We ran SCAN+rVV10 on BiInTe3 (space group R3m) (remark: doubtful: the gap is so narrow that the bands may be crossed or inverted) and found that its calculated VBM–CBM gap is 0.14 eV.

We ran DFT-HSE06 on K2CdSiTe4 (space group I-42m) (+1% (110) biaxial strain) and found that its strain component in the direction normal to (110) is -0.622 %.

When BaScCuSe3 (space group Cmcm) (under uniaxial strain of -1.5% in the [100] direction) is calculated with DFT-r2SCAN, the m_e* is 0.66 mₑ.

When Fe8Co3Pt2Ni3 (space group Amm2) (+1.6% (100) biaxial strain) is calculated with DFT-PBEsol, the magnetic moment is 1.78 μ_B/atom.

When Mn2Ni3 (space group R-3m) (-2.4% (10-10) biaxial strain) is calculated with DFT-PBEsol, the spin polarization near E_F is -27.82 % and the average in-plane stress (tensile positive) is -12.28 GPa.

We ran SCAN on BaNiIrSi2 (space group I-4m2) (remark: doubtful: it includes the strain energy of another functional's geometry) and found that its formation energy from the elements is -0.67 eV/atom.

When MnPtPdNi (space group P2/m) is calculated with WC, the magnetic moment is 1.27 μ_B/atom.

We ran DFT (LDA) on RbZnBi (space group P4/nmm) and found that its mean atomic volume is 30.4 Å³/atom.

We ran rev-vdW-DF2 on Hf3MoS5Te3 (space group P3m1) and found that its calculated density is 6.928 g/cm³, its average nearest-neighbour interatomic distance is 2.594 angstrom, its a is 3.615 angstrom, its length of lattice vector c is 24.87 angstrom and its mean Mo-site bond distance (CN = 3) is 2.445 angstrom.

We ran DFT-r2SCAN on Lu3O (space group P6322) and found that its mean atomic volume is 21.0 Å³/atom.

We ran DFT-r2SCAN on HgTl2PbBr4 (space group C2/m) and found that its harmonic mean of the directional hole effective masses is 0.545 mₑ.

We ran DFT-HSE06 on MoAg2 (space group Immm) (remark: doubtful) and found that its maximum local spin moment is 1.432 μB.

We ran v2-sregTM on Ta6PtAl (space group Pm-3) and found that its density of states N(E) averaged over approximately E_F ± 0.2 eV is 1.190 states/eV per atom.

When Pb10SSeTe8 (space group C2/m) is calculated with DFT-HSE06, the calculated lowest direct bandgap is 0.755 eV.

When AgH4WNS4 (space group I-4) is calculated with HSE06+BSE, the binding energy of the first direct exciton is 0.894 eV, the lowest dipole-allowed exciton energy is 2.176 eV and the strong optical absorption onset E_onset at 10 μm⁻¹ is 2.199 eV.

We ran HSE12s on VPt2S6 (space group P-3m1) (4 GPa) and found that its magnetic moment is 0.12 μ_B/atom.

When La2Ga2In2O (space group I4/mmm) is calculated with DFT-r2SCAN, the density of states N(E) averaged over approximately E_F ± 0.2 eV is 0.562 states/eV per atom.

We ran PET-OMAD-S (machine-learned potential) on Sc4AuHgC2 (space group P-6m2) and found that its C44 is 28.45 GPa, its ν (Hill average) is 0.320, its polycrystalline longitudinal sound velocity is 4.336 km s⁻¹, its speed of sound (shear waves, polycrystal) is 2.232 km s⁻¹ and its Debye characteristic temperature from elastic data is 290.5 K.

When ZnN6 (space group C2) (-3% (001) biaxial strain) is calculated with DFT-PBEsol (remark: doubtful), the m_e* is 0.98 mₑ.

When NaLiSe (space group Cmme) is calculated with DFT-PBEsol, the harmonic mean of the directional hole effective masses is 0.685 mₑ, the Hill shear modulus is 7.87 GPa, the E_Hill is 21.01 GPa, the ν (Hill average) is 0.335 and the polycrystalline longitudinal sound velocity is 3.672 km s⁻¹.

We ran SCAN+rVV10 on Ag2CoAl3 (space group P4/mmm) and found that its density of states N(E) averaged over approximately E_F ± 0.2 eV is 0.169 states/eV per atom, its spin polarization near E_F is 4.72 % and its maximum local spin moment is 1.001 μB.

We ran DFT-r2SCAN on HfRu2Cu (space group P4/mmm) (4 GPa) and found that its volumetric strain is -1.739 %.

We ran DFT-PBEsol on Fe5PtPdNi (space group Imma) and found that its density of states N(E) averaged over approximately E_F ± 0.4 eV is 1.011 states/eV per atom, its spin polarization near E_F is -36.23 %, its maximum local spin moment is 2.672 μB and its energy per atom referenced to the Amm2 atomic arrangement is 0.044 meV per atom.

We ran WC on MgPt2Ga (space group Fm-3m) (remark: doubtful: the cell is unstable against strain in DFT) and found that its C11 is 119.6 GPa, its C12 is 177.5 GPa and its C44 is 73.32 GPa.